Computed values

Pt<sub>2</sub>AgCu (Fm-3m, No. 225); DFT (PBE); V/N 15.4 Å³/atom
InGaAl2N4 (Pm, no. 6), -0.75% [100] uniaxial strain; DFT (PBEsol); lowest zone-center optical phonon frequency (negative if imaginary) 113.9 cm^-1; one-third of the trace of the high-frequency dielectric tensor 5.608; mean long-wavelength refractive index 2.368
HfCd2 (P63/mmc), -2% biaxial strain in the (0001) plane; DFT (PBEsol); strain along the (0001) plane normal 1.529 %
CaH2O2 (P-3m1), +1.5% biaxial strain in the (0001) plane, other dimensions held; rSCAN; direction-averaged hole mass m<sub>h</sub> (harmonic mean) 1.345 m_e
Ti<sub>2</sub>Sn<sub>3</sub>O<sub>10</sub> (P4<sub>2</sub>/mnm, No. 136); DFT (PBE); lowest zone-center optical phonon frequency (negative if imaginary) 74.09 cm^-1
Mg<sub>10</sub>AlAs (Amm2, No. 38), ε = +2.4% along [010], all other strain components zero; DFT (PBEsol); average nearest-neighbor distance ⟨d<sub>NN</sub>⟩ 3.016 Å; shortest Mg–X distance (X in the first shell) 2.904 Å; d<sub>max</sub> from Mg to its first coordination shell 3.296 Å
MgSc<sub>2</sub>V<sub>2</sub>Cd (Cmmm, No. 65), biaxially strained by +2.4% in the (001) plane, cell otherwise fixed; LAK; near-Fermi-level density of states (DOS, window half-width ≈ 0.2 eV) 0.504 states/eV per atom
Mg<sub>4</sub>Zn<sub>4</sub>S<sub>5</sub>Se<sub>3</sub> (R3m, No. 160); DFT (PBEsol); V/N 22.1 Å³/atom
Ge<sub>2</sub>Bi<sub>2</sub>Se<sub>2</sub>Te<sub>3</sub> (Cm, No. 8); DFT (PBEsol); E<sub>form</sub> -0.15 eV atom⁻¹
Pb<sub>2</sub>BiTaS<sub>6</sub> (C2/m, No. 12); DFT (PBE); direction-averaged hole mass m<sub>h</sub> (harmonic mean) 0.436 m_e
MnCoAlSi (F-43m, No. 216), uniaxial strain ∥ [111]: +1.5%; PET-OMat-S (machine-learned potential) (remark: without LO-TO splitting); highest phonon wavenumber at q = 0 (without LO–TO splitting) 363 cm^-1
cubic perovskite AlBiO3 (Pm-3m), at 5 GPa; DFT (r2SCAN); unit cell dimension a 3.729 Å; crystal density 9.093 g/cm3; average nearest-neighbor distance ⟨d<sub>NN</sub>⟩ 2.019 Å; shortest Al–X distance (X in the first shell) 1.865 Å; d<sub>max</sub> from Al to its first coordination shell 1.865 Å; volume change -2.233 % [observed: AlBiO3 (perovskite, R3c) at ambient pressure: density = 8.201 g/cm³ (from unit-cell volume)]
Ni<sub>3</sub>Fe (R-3m, No. 166), at 12 gigapascals; DFT (PBEsol); volume change -4.883 %
HfWN<sub>2</sub> (P3m1, No. 156); DFT (LDA); near-Fermi-level density of states (DOS, window half-width ≈ 0.2 eV) 0.259 states/eV per atom; average electron speed at the Fermi level 2.235 10⁵ m/s
Ge<sub>2</sub>HfN<sub>4</sub> (Pm, No. 6), biaxial ε<sub>∥</sub> = +3%, (010) plane; DFT (PBE); m<sub>e</sub>* 0.28 m_e
manganese telluride (MnTe) (P6<sub>3</sub>/mmc, No. 194); revPBE (remark: doubtful); near-Fermi-level density of states (DOS, window half-width ≈ 0.2 eV) 0.278 states/eV per atom